At the HSE06@PBE level, α-BiB3O6 shows a calculated smallest direct gap of 5.741 eV. At the PBE+D3(BJ) level, monoclinic Cu2CdSnO4 [C2/m, #12] (+2% biaxial strain parallel to (001), zero out-of-plane strain) shows an energy relative to the unstrained cell of 10.18 meV/atom and a mean in-plane stress, positive in tension of 5.397 GPa. According to WC, orthorhombic ordered Hf0.5Zr0.5O2 [Cmmm, #65] (remark: doubtful: it includes the strain energy of another functional's geometry) has an energy relative to the R-3m structure of 10.71 meV/atom. At the PET-OMAD-S+D3(BJ) (machine-learned potential) level, monoclinic BiSbS3 [P2_1/m, #11] shows a bulk modulus of 42 GPa. According to PBEsol, orthorhombic ordered Na1.5Li0.5ZnS2 [Imm2, #44] (under 5 GPa pressure) has a lattice constant a of 3.774 Å, a lattice constant b of 8.203 Å, a lattice constant c of 11.20 Å, a density of 3.209 g/cm³ and a mean distance to the nearest neighbour of 2.397 Å. At the MEAM (force field) level, Ni3Pd [Fm-3m] (at 2 GPa) (remark: without LO-TO splitting) shows a highest zone-center phonon frequency of 281 cm⁻¹. At the r2SCAN level, Ge2SSe [Pmn21] (remark: doubtful: it includes the strain energy of another functional's geometry) shows a formation energy of -0.21 eV per atom. According to rev-vdW-DF2, Cd2Ga2O5 [P-3m1] (remark: without LO-TO splitting) has a highest zone-center phonon frequency of 505 cm⁻¹. According to PET-OMat-S+D3(BJ) (machine-learned potential), tetragonal ordered ZnS0.5Se0.5 [P-4m2, #115] has a shear modulus (Hill average) of 30.67 GPa, a Young's modulus (Hill average) of 80.21 GPa, an elastic constant C11 of 120.5 GPa, an elastic constant C12 of 31.87 GPa, an elastic constant C13 of 56.68 GPa and an elastic constant C33 of 93.56 GPa. According to MACE-MPA-0 (machine-learned potential), orthorhombic SnHgSeTe [Pmm2, #25] has a volume of 30.9 Å³ per atom. At the MACE-MPA-0 (machine-learned potential) level, rhombohedral ordered SnS1.25Se0.75 [R3m, #160] (biaxial ε_∥ = -0.8%, (0001) plane) shows an energy relative to the unstrained cell of 0.922 meV/atom and a mean in-plane stress, positive in tension of -0.714 GPa. According to r2SCAN, triclinic In2Ga3AlAs6 [P1, #1] (biaxial ε_∥ = +2.4%, (001) plane) has a longest distance from Ga to its first shell of neighbours of 2.524 Å and a strain normal to the (001) plane of -0.935 %. According to LDA, LiBe2Ge2 [P4/nmm] (remark: doubtful) has a density of states within about 0.2 eV of the Fermi level of 0.202 states/eV per atom. According to PBEsol, orthorhombic VO2 [Pnma, #62] has a largest spin moment on one atom of 1.023 μB and an energy relative to the C2/m structure of 38.66 meV/atom. According to MACE-MPA-0 (machine-learned potential), cubic Pb2ZrNbO6 [Fm-3m, #225] (+2.25% [110]/[001] shear strain) has an energy relative to the unstrained cell of -18.82 meV/atom and a shear stress of 0.626 GPa. At the PBEsol level, tetragonal YPt2Si2 [P4/nmm, #129] (remark: doubtful: it includes the strain energy of another functional's geometry) shows a formation energy of -1.13 eV per atom. According to rev-vdW-DF2, W2Mo2Se3Te5 [P3m1] has a volume of 23.5 Å³ per atom. According to PBE, orthorhombic ordered Cs0.5Na0.5Cd4Bi3 [Pmmm, #47] (+1.5% biaxial strain parallel to (001), zero out-of-plane strain) has a calculated band gap of 0.00 eV. At the LDA level, tetragonal Bi2Pd [I4/mmm, #139] (+2.4% biaxial strain parallel to (001), zero out-of-plane strain) shows a lowest optical phonon at the zone centre (negative if imaginary) of 42.63 cm⁻¹. According to PBEsol+D3, buetschliite (K2CaC2O6) has a mean electron effective mass of 1.28 electron masses. According to r2SCAN+rVV10, trigonal PtSTe [P3m1, #156] (remark: doubtful) has a mean Fermi velocity of 4.412 10⁵ m/s. At the PBEsol level, monoclinic Ti5CN4 [C2/m, #12] (+0.75% [001]/[010] shear strain) shows a density of states within about 0.2 eV of the Fermi level of 0.349 states/eV per atom, an energy relative to the unstrained cell of 0.372 meV/atom and a shear stress of 1.690 GPa. At the PBEsol level, rhombohedral ordered Ge1.5Sn1.5N4 [R-3m, #166] (biaxial ε_∥ = -2%, (11-20) plane) shows a volume of 11.2 Å³ per atom. At the r2SCAN level, a two-dimensional structure of ordered In0.5Ga0.5Se (biaxially strained in plane by +2.25%) shows an energy relative to the unstrained cell of 8.013 meV/atom and a mean in-plane stress, positive in tension of 1.721 N/m. According to optB88-vdW, trigonal Ge2Au2Te5 [P-3m1, #164] (at the lattice parameters of Ge2Sb2Te5) (remark: doubtful) has a density of states within about 0.2 eV of the Fermi level of 0.825 states/eV per atom. At the PBE level, AgIn [P4mm] (started as P4mm) shows a lattice constant a of 3.137 Å, a lattice constant c of 13.21 Å, a density of 8.533 g/cm³, a mean distance to the nearest neighbour of 3.032 Å and a shortest distance from Ag to another atom of 2.928 Å. At the PET-OMat-S (machine-learned potential) level, orthorhombic WTa6 [Fmmm, #69] shows a formation energy of -0.01 eV per atom. According to PET-OMat-S (machine-learned potential), rhombohedral TiV3O6 [R3, #146] has a shear modulus (Hill average) of 67.28 GPa, a Young's modulus (Hill average) of 180.3 GPa, an elastic constant C11 of 288.8 GPa, an elastic constant C12 of 155.4 GPa, an elastic constant C13 of 137.8 GPa and an elastic constant C33 of 259.0 GPa. According to PBEsol, monoclinic Na3In2CoO6 [C2/m, #12] has a volume of 11.4 Å³ per atom. At the LAK level, Ti4Co7Ge3Si3 [R3m] (at 2 GPa) shows a density of states within about 0.4 eV of the Fermi level of 0.735 states/eV per atom. According to PBEsol, cubic KBaHfNbO6 [F-43m, #216] (remark: without LO-TO splitting) has a highest zone-center phonon frequency of 847 cm⁻¹. At the PBEsol level, ZrTi3O8 [Cm] (+2% biaxial strain in the (010) plane) shows a mean electron effective mass of 0.76 electron masses.